Computed values

We ran r²SCAN+U on the (10-11) Sr3CaMnO6 surface (R-3c) (terminated by Sr over O, from the bulk band edges) and found that its electron affinity is 1.70 eV.
When the (10-1) nickel ultraphosphate surface (P2_1/c) (terminated by a half layer of O over a half layer of O, PO, P, PO, a half layer of O, 2 O, a half layer of O, 2 O, O, P, Ni, Ni, P, O, 2 O, 2 O, 2 O, 2 O, PO, P, PO, PO, P, PO, 2 O, 2 O, 2 O and 2 O, from the bulk band edges) is calculated with DFT-HSE06, the electron affinity is 3.69 eV.
We ran DFT-r2SCAN on the (110) Cd2ZnO3 surface (Imm2) (terminated by a half layer of O over Cd, from the bulk band edges) and found that its electron affinity is 5.28 eV.
We ran DFT-r2SCAN on the (001) Cu4Ga3AlSe8 surface (P1) (terminated by Se over Ga, Se, Ga, Se, Cu, Se, Cu, Se and Ga, from the bulk band edges) and found that its electron affinity is 4.38 eV.
When the (10-11) YZnPO surface (R-3m) (terminated by Zn over P and O, from the bulk band edges) is calculated with DFT-HSE06, the electron affinity is 2.03 eV.
When the (01-12) Cs2NaAl3F12 surface (R-3m) (terminated by a half layer of F over F, from the bulk band edges) is calculated with DFT-r2SCAN, the electron affinity is 1.02 eV.
We ran r²SCAN+rVV10 on the (001) sodium dipotassium citrate surface (P-1) (terminated by H over O, from the bulk band edges) and found that its electron affinity is 0.53 eV.
When the (100) monoclinic wolframite-type copper tungstate surface (P2/c) (terminated by a half layer of Cu over O, from the bulk band edges) is calculated with DFT-HSE06, the electron affinity is 4.43 eV.